Simulation summary

According to r2SCAN, a Ga atom (bonded to 4 O; 3.46 Å from the defect) at an O vacancy with one H 2.9 Å away (charge -1; as H on metal; the missing O was bonded to 4 Ga; the metals nearest to the vacant site are Ga at 1.4 Å, Ga at 1.5 Å, Ga at 2.4 Å, Ga at 3.5 Å and Ga at 3.8 Å) in indium gallium oxide (amorphous, 1 In per 5 Ga) (remark: not checked against measurements; a learned potential made the glass; metals trap two of the electrons, and in HSE06 such forms are almost never as stable as charge +1; without the cell's charged background, about 0.2 eV higher per unit of positive charge; with the core hole its sign may differ) has an initial-state Ga 1s binding-energy shift (relative to its element's mean in the defect-free film) of 0.05 eV and an initial-state Ga 1s binding-energy shift (relative to the same atom without the defect) of -0.14 eV.
According to r2SCAN, a Ga atom (bonded to 5 O; 3.03 Å from the defect) at interstitial H (charge +1; as a hydroxyl; nearest metals Ga at 2.6 Å, In at 2.7 Å, In at 2.7 Å, Ga at 3.0 Å and Zn at 3.4 Å) in amorphous form of InGaZnO4 (remark: not checked against measurements; a learned potential made the glass; includes a lasting rearrangement of the glass; without the cell's charged background, about 0.2 eV higher per unit of positive charge; with the core hole its sign may differ) has an initial-state Ga 1s binding-energy shift (relative to its element's mean in the defect-free film) of 0.31 eV and an initial-state Ga 1s binding-energy shift (relative to the same atom without the defect) of -0.18 eV.
At the r2SCAN level, a Ga atom (bonded to 4 O; 2.50 Å from the defect) at an O vacancy holding two H (charge 0; as two H on metals; the missing O was bonded to 3 Ga; nearest metals Ga at 1.7 Å, Ga at 1.9 Å, Ga at 2.0 Å, Ga at 3.2 Å and Zn at 3.2 Å) in gallium zinc oxide (amorphous, 5 Ga per 1 Zn) (remark: not checked against measurements; a learned potential made the glass; includes a lasting rearrangement of the glass; with the core hole its sign may differ) shows an initial-state Ga 1s binding-energy shift (relative to its element's mean in the defect-free film) of -0.07 eV and an initial-state Ga 1s binding-energy shift (relative to the same atom without the defect) of -0.30 eV.
According to r2SCAN, a Ga atom (bonded to 6 O; 3.81 Å from the defect) at an O vacancy with one H 2.4 Å away (charge -1; as H on metal; the missing O was bonded to 3 Ga; the metals nearest to the vacant site are Ga at 1.4 Å, Zn at 2.0 Å, Ga at 2.3 Å, Zn at 3.0 Å and Ga at 3.2 Å) in amorphous In-Ga-Zn oxide (In:Ga:Zn = 1:2:1) (remark: not checked against measurements; a learned potential made the glass; metals trap two of the electrons, and in HSE06 such forms are almost never as stable as charge +1; without the cell's charged background, about 0.2 eV higher per unit of positive charge; with the core hole its sign may differ) has an initial-state Ga 1s binding-energy shift (relative to its element's mean in the defect-free film) of 0.26 eV and an initial-state Ga 1s binding-energy shift (relative to the same atom without the defect) of -0.01 eV.
At the r2SCAN level, a Ga atom (bonded to 4 O; 3.84 Å from the defect) at an O vacancy holding one H (charge +1; as H on metal; the missing O was bonded to 1 Ga and 3 Zn; nearest metals Zn at 2.0 Å, Zn at 2.0 Å, Ga at 2.1 Å, Zn at 2.1 Å and Ga at 3.2 Å) in gallium zinc oxide (amorphous, 1 Ga per 1 Zn) (remark: not checked against measurements; a learned potential made the glass; without the cell's charged background, about 0.2 eV higher per unit of positive charge; with the core hole its sign may differ) shows an initial-state Ga 1s binding-energy shift (relative to its element's mean in the defect-free film) of 0.13 eV and an initial-state Ga 1s binding-energy shift (relative to the same atom without the defect) of -0.06 eV.
According to r2SCAN, a Ga atom (with a share of the trapped electrons; neighbours O at 1.86, 1.87 and 1.91 Å; nearest metal In at 2.60 Å; 4.75 Å from the defect) at interstitial H (charge -1; as a hydroxyl; nearest metals In at 2.4 Å, Ga at 2.6 Å, In at 2.8 Å, Ga at 3.1 Å and Ga at 3.3 Å) in amorphous In-Ga oxide (In:Ga = 1:1) (remark: not checked against measurements; a learned potential made the glass; metals trap two of the electrons, and in HSE06 such forms are almost never as stable as charge +1; without the cell's charged background, about 0.2 eV higher per unit of positive charge; with the core hole its sign may differ) has an initial-state Ga 1s binding-energy shift (relative to its element's mean in the defect-free film) of 0.15 eV and an initial-state Ga 1s binding-energy shift (relative to the same atom without the defect) of -0.21 eV.
At the r2SCAN level, a Ga atom (bonded to 5 O; to 4 O without the defect; 3.39 Å from the defect) at an O vacancy (charge +2; the missing O was bonded to 2 Ga and 1 Zn; nearest metals Zn at 2.2 Å, Ga at 2.9 Å, Ga at 3.4 Å, Ga at 3.4 Å and Zn at 3.4 Å) in gallium zinc oxide (amorphous, 2 Ga per 1 Zn) (remark: not checked against measurements; a learned potential made the glass; includes a lasting rearrangement of the glass; without the cell's charged background, about 0.2 eV higher per unit of positive charge; with the core hole its sign may differ) shows an initial-state Ga 1s binding-energy shift (relative to its element's mean in the defect-free film) of 0.32 eV and an initial-state Ga 1s binding-energy shift (relative to the same atom without the defect) of 0.01 eV.
According to r2SCAN, a Ga atom (bonded to 6 O; to 5 O without the defect; 2.05 Å from the defect) at an O vacancy (charge +2; the missing O was bonded to 1 In, 2 Ga and 1 Zn; nearest metals In at 2.0 Å, Ga at 2.0 Å, Zn at 2.2 Å, Ga at 2.4 Å and Ga at 3.4 Å) in a-In–Ga–Zn–O with cation ratio In:Ga:Zn = 2:3:1 (remark: not checked against measurements; a learned potential made the glass; includes a lasting rearrangement of the glass; without the cell's charged background, about 0.2 eV higher per unit of positive charge; with the core hole its sign may differ) has an initial-state Ga 1s binding-energy shift (relative to its element's mean in the defect-free film) of 0.02 eV and an initial-state Ga 1s binding-energy shift (relative to the same atom without the defect) of -0.10 eV.
According to r2SCAN, a Ga atom (bonded to 5 O; 2.98 Å from the defect) at an O vacancy (charge +2; the missing O was bonded to 2 Ga and 1 Zn; nearest metals Zn at 2.8 Å, Ga at 2.9 Å, Ga at 3.0 Å, Zn at 3.0 Å and Ga at 3.3 Å) in gallium zinc oxide (amorphous, 1 Ga per 2 Zn) (remark: not checked against measurements; a learned potential made the glass; includes a lasting rearrangement of the glass; without the cell's charged background, about 0.2 eV higher per unit of positive charge; with the core hole its sign may differ) has an initial-state Ga 1s binding-energy shift (relative to its element's mean in the defect-free film) of 0.27 eV and an initial-state Ga 1s binding-energy shift (relative to the same atom without the defect) of 0.24 eV.
At the r2SCAN level, a Ga atom (bonded to 4 O; 2.70 Å from the defect) at interstitial H (charge +1; as a hydroxyl; nearest metals In at 2.3 Å, Ga at 2.4 Å, Ga at 2.7 Å, In at 3.0 Å and In at 3.2 Å) in indium gallium oxide (amorphous, 2 In per 1 Ga) (remark: not checked against measurements; a learned potential made the glass; without the cell's charged background, about 0.2 eV higher per unit of positive charge; with the core hole its sign may differ) shows an initial-state Ga 1s binding-energy shift (relative to its element's mean in the defect-free film) of 0.03 eV and an initial-state Ga 1s binding-energy shift (relative to the same atom without the defect) of 0.01 eV.
According to r2SCAN, a Ga atom (bonded to 4 O; 2.77 Å from the defect) at an O vacancy with one H 2.3 Å away (charge -1; as H on metal; the missing O was bonded to 1 In and 3 Ga; the metals nearest to the vacant site are Ga at 1.6 Å, Ga at 1.7 Å, Ga at 2.3 Å, In at 2.7 Å and Ga at 3.3 Å) in indium gallium oxide (amorphous, 1 In per 2 Ga) (remark: not checked against measurements; a learned potential made the glass; metals trap two of the electrons, and in HSE06 such forms are almost never as stable as charge +1; without the cell's charged background, about 0.2 eV higher per unit of positive charge; with the core hole its sign may differ) has an initial-state Ga 1s binding-energy shift (relative to its element's mean in the defect-free film) of -0.19 eV and an initial-state Ga 1s binding-energy shift (relative to the same atom without the defect) of -0.11 eV.
According to r2SCAN, a Ga atom (bonded to 5 O; 3.07 Å from the defect) at interstitial H (charge +1; as a hydroxyl; nearest metals Zn at 2.6 Å, Ga at 2.8 Å, In at 2.8 Å, In at 2.8 Å and Ga at 2.9 Å) in amorphous In-Ga-Zn oxide (In:Ga:Zn = 2:1:3) (remark: not checked against measurements; a learned potential made the glass; includes a lasting rearrangement of the glass; without the cell's charged background, about 0.2 eV higher per unit of positive charge; with the core hole its sign may differ) has an initial-state Ga 1s binding-energy shift (relative to its element's mean in the defect-free film) of -0.19 eV and an initial-state Ga 1s binding-energy shift (relative to the same atom without the defect) of -0.08 eV.
At the r2SCAN level, a Ga atom (bonded to 4 O; 3.17 Å from the defect) at interstitial H (charge -1; as H on metal; nearest metals In at 1.8 Å, In at 1.9 Å, Zn at 3.0 Å, In at 3.2 Å and Ga at 3.2 Å) in a-In–Ga–Zn–O with cation ratio In:Ga:Zn = 3:2:1 (remark: not checked against measurements; a learned potential made the glass; usually not the lowest form at this charge; includes a lasting rearrangement of the glass; without the cell's charged background, about 0.2 eV higher per unit of positive charge; with the core hole its sign may differ) shows an initial-state Ga 1s binding-energy shift (relative to its element's mean in the defect-free film) of -0.22 eV and an initial-state Ga 1s binding-energy shift (relative to the same atom without the defect) of -0.56 eV.
According to r2SCAN, a Ga atom (bonded to 5 O; 2.37 Å from the defect) at interstitial H (charge -1; as a hydroxyl; nearest metals Ga at 2.4 Å, Zn at 2.5 Å, Ga at 2.8 Å, In at 2.8 Å and Zn at 3.0 Å) in amorphous In-Ga-Zn oxide (In:Ga:Zn = 1:4:1) (remark: not checked against measurements; a learned potential made the glass; metals trap two of the electrons, and in HSE06 such forms are almost never as stable as charge +1; without the cell's charged background, about 0.2 eV higher per unit of positive charge; with the core hole its sign may differ) has an initial-state Ga 1s binding-energy shift (relative to its element's mean in the defect-free film) of -0.10 eV and an initial-state Ga 1s binding-energy shift (relative to the same atom without the defect) of -0.07 eV.
At the r2SCAN level, a Ga atom (bonded to 4 O; 3.70 Å from the defect) at interstitial H (charge -1; as H on metal; nearest metals In at 1.8 Å, In at 2.7 Å, Zn at 2.8 Å, Zn at 2.9 Å and Zn at 3.5 Å) in a-In–Ga–Zn–O with cation ratio In:Ga:Zn = 2:1:1 (remark: not checked against measurements; a learned potential made the glass; usually not the lowest form at this charge; without the cell's charged background, about 0.2 eV higher per unit of positive charge; with the core hole its sign may differ) shows an initial-state Ga 1s binding-energy shift (relative to its element's mean in the defect-free film) of -0.17 eV and an initial-state Ga 1s binding-energy shift (relative to the same atom without the defect) of -0.01 eV.
At the r2SCAN level, a Ga atom (bonded to 4 O; 3.00 Å from the defect) at interstitial H (charge -1; as a hydroxyl; nearest metals Ga at 2.4 Å, Zn at 2.4 Å, In at 2.7 Å, Ga at 3.0 Å and Ga at 3.0 Å) in amorphous In-Ga-Zn oxide (In:Ga:Zn = 1:3:2) (remark: not checked against measurements; a learned potential made the glass; metals trap two of the electrons, and in HSE06 such forms are almost never as stable as charge +1; without the cell's charged background, about 0.2 eV higher per unit of positive charge; with the core hole its sign may differ) shows an initial-state Ga 1s binding-energy shift (relative to its element's mean in the defect-free film) of 0.06 eV and an initial-state Ga 1s binding-energy shift (relative to the same atom without the defect) of 0.02 eV.